Calculated properties

Compound, Case, Method, Remark, Result
amorphous SiO2 with one OH group to six Si (modelled as Si36O75H6), "one NO molecule, at one cell's bottleneck, in a ring of 10 Si and 10 O atoms, centred 2.34 Å from the nearest atom of the undisturbed glass, closest contact N to O 2.51 Å", transition-state theory on r2SCAN+rVV10, not checked against measurements; the glass is a bond-switching model; the search can miss sites where the gas takes an electron or reacts; uncertain by an order of magnitude or more; a real film may be far more permeable, "log10 of the permeability in mol/(m s Pa) (that cell's, dilute gas, 25 °C) -19.0; log10 of the permeability in mol/(m s Pa) (that cell's, dilute gas, 200 °C) -17.5; log10 of the permeability in mol/(m s Pa) (that cell's, dilute gas, 400 °C) -16.7"
a-Ta2O5, one Ne atom, transition-state theory on rev-vdW-DF2 on r2SCAN+rVV10 geometries, "not checked against measurements; a learned potential made the glass; uncertain by an order of magnitude or more; a real film may be far more permeable; in some cells the top is approximate, as no saddle converged, or the barrier is only a lower bound for its path", "log10 of the permeability in mol/(m s Pa) (dilute gas, 25 °C, median over 5 cells) -41.2; log10 of the permeability in mol/(m s Pa) (dilute gas, 200 °C, median over 5 cells) -31.1; log10 of the permeability in mol/(m s Pa) (dilute gas, 400 °C, median over 5 cells) -26.0"
amorphous MgSiO3, "one Ne atom, at one cell's bottleneck, in a ring of 1 Mg, 4 Si and 5 O atoms, centred 1.77 Å from the nearest atom of the undisturbed glass, closest contact Ne to O 2.28 Å", transition-state theory on r2SCAN+rVV10, not checked against measurements; a learned potential made the glass; uncertain by an order of magnitude or more; a real film may be far more permeable, "log10 of the permeability in mol/(m s Pa) (that cell's, dilute gas, 25 °C) -43.7; log10 of the permeability in mol/(m s Pa) (that cell's, dilute gas, 200 °C) -32.8; log10 of the permeability in mol/(m s Pa) (that cell's, dilute gas, 400 °C) -27.3; log10 of the permeability in mol/(m s Pa) (that cell's, dilute gas, 900 °C) -21.6"
a-GeS2, "one HF molecule, at one cell's bottleneck, centred 2.71 Å from the nearest atom of the undisturbed glass, closest contact H to S 2.42 Å", transition-state theory on r2SCAN+rVV10, not checked against measurements; a learned potential made the glass; uncertain by an order of magnitude or more; a real film may be far more permeable, "log10 of the permeability in mol/(m s Pa) (that cell's, dilute gas, 200 °C) -12.8; log10 of the permeability in mol/(m s Pa) (that cell's, dilute gas, 400 °C) -13.0"
amorphous Sc2O3, "one He atom, at one cell's bottleneck, in a ring of 4 Sc and 4 O atoms, centred 1.51 Å from the nearest atom of the undisturbed glass, closest contact He to Sc 2.15 Å", transition-state theory on r2SCAN+rVV10, not checked against measurements; a learned potential made the glass; bonds of the glass change; a lower path may be missing; uncertain by an order of magnitude or more; a real film may be far more permeable, "log10 of the permeability in mol/(m s Pa) (that cell's, dilute gas, 25 °C) -45.2; log10 of the permeability in mol/(m s Pa) (that cell's, dilute gas, 200 °C) -33.4; log10 of the permeability in mol/(m s Pa) (that cell's, dilute gas, 400 °C) -27.4"
a-TiSi2O6, one Ar atom, transition-state theory on PBE0-D3(BJ) on r2SCAN+rVV10 geometries, not checked against measurements; a learned potential made the glass; uncertain by an order of magnitude or more; a real film may be far more permeable, "log10 of the permeability in mol/(m s Pa) (dilute gas, 25 °C, median over 5 cells) -38.9; log10 of the permeability in mol/(m s Pa) (dilute gas, 200 °C, median over 5 cells) -29.8; log10 of the permeability in mol/(m s Pa) (dilute gas, 400 °C, median over 5 cells) -25.2; log10 of the permeability in mol/(m s Pa) (dilute gas, 900 °C, median over 5 cells) -20.5"
a-SiBCN containing 8 at.% H (Si28B24N54C8H10 cell), one NO molecule, transition-state theory on r2SCAN+rVV10, "not checked against measurements; the glass is a bond-switching model; the search can miss sites where the gas takes an electron or reacts; may hold only below about 10^4 Pa; for the intact gas, which may also react with the glass; may be too low, as a cell with no path isn't counted; uncertain by an order of magnitude or more; a real film may be far more permeable; in some cells what the saddle joins is unconfirmed, or the barrier is only a lower bound for its path, or the top is approximate, as no saddle converged", "log10 of the permeability in mol/(m s Pa) (dilute gas, 25 °C, median over 4 cells) -28.5"